Simulation summary

At the PBEsol (partly with r2SCAN force constants) + T-matrix and Boltzmann transport level, a tin atom occupying a carbon lattice site in 4H-CSi (4H polytype, C(h) site, q = +1, 1 unpaired electron, no phonon-carrier scattering, directionally averaged) (remark: the same calculation in r2SCAN missed its lab check on dopants that give free carriers; the defect's scattering is probably a little low; leaves out scattering by the defect's spin or reorientation; rough, as its electronic state depends on the k-points; sensitive to a small gap between the defect's levels) shows a κ_lat(300 K) at a defect concentration of 1×10¹⁷ cm⁻³ of 419 W/m-K, a κL at room temperature with 1 × 10¹⁸ defects/cm³ of 383 W/m-K, a lattice thermal conductivity at room temperature for a defect concentration of 1 × 10¹⁹ cm⁻³ of 271 W/m-K and a κph (T = 300 K, N_def = 1 × 10²⁰ cm⁻³) of 116 W/m-K.